formula, symmetry, system, experimental value, theory, remark, result
trigonal Hf2O, "P-3m1, No. 164", -, -, r2SCAN meta-GGA, -, E_f -1.85 eV atom⁻¹
Pt8Ga2AlGe5, Pm, -, -, OFR2, -, theoretical bandgap energy 0.00 eV
Fe2Pd3, R-3m, -, -, r2SCAN meta-GGA, -, net spin moment 1.44 μ_B/atom
cubic La3InO6, "Ia-3, No. 206", -, -, r2SCAN meta-GGA, -, E_f -3.13 eV atom⁻¹
monoclinic SrAu2F8, "P2/c, No. 13", -, -, r2SCAN+rVV10, -, barrier height for layer gliding 2.02 meV/Å^2; interlayer slip barrier (harder-to-shear interface if there are two) 2.02 meV/Å^2
cubic NaAu2, "Fd-3m, No. 227", -, -, r2SCAN-L, -, net spin moment 0.00 μ_B/atom
monoclinic NiP2, C2/c, -, density 4.576 g/cm³ (x-ray), r2SCAN+rVV10, -, calculated density 4.60 g/cm3; energy relative to competing phases 32 meV per atom; cohesive energy 4.42 eV atom⁻¹
monoclinic La15CuO24, "C2, No. 5", -, -, HSEsol, -, E_f -3.35 eV atom⁻¹
tetragonal GaTiO3F, "P42/m, No. 84", face: (6 6 1), -, "r2SCAN, with faces that a learned potential relaxed and DFT didn't", -, formation energy of a 5 nm nanoparticle from MLIP-relaxed slabs (no DFT relaxation) -2.803 eV atom⁻¹
monoclinic Gd3Be4ScAl4O16, "Pm, No. 6", H at an interstitial site, -, r2SCAN meta-GGA, -, interstitial hydrogen binding energy -2.58 eV; relaxation volume Ω_rel of an interstitial hydrogen atom 1.8 Å3; change in total magnetic moment of the cell on adding one H atom -1 μ_B
cubic LiAgSe, "F-43m, No. 216", -, -, r2SCAN meta-GGA, -, shear elastic modulus 18 GPa; modulus of elasticity in tension 47 GPa
triclinic MgMn4Ta4Nb4O24, "P1, No. 1", -, -, HSE06 hybrid DFT, -, theoretical Eg^dir 1.68 eV; calculated density 6.52 g/cm3; energy relative to competing phases 56 meV per atom
orthorhombic Ni12Pd4B, "Cmcm, No. 63", -, -, r2SCAN meta-GGA, the magnetic order is undecided, net spin moment 0.00 μ_B/atom
triclinic GdGe39PSe8S31, "P1, No. 1", -, -, r2SCAN meta-GGA, the magnetic order is undecided, net spin moment 0.09 μ_B/atom
Mg2ReB4F, R-3m, (0001) surface, -, r2SCAN meta-GGA, perhaps lowered by a distortion, surface energy per unit area 0.48 J/m2
orthorhombic YCu6Ga6, "Immm, No. 71", -, -, r2SCAN meta-GGA, -, atomic volume 14.3 Å³/atom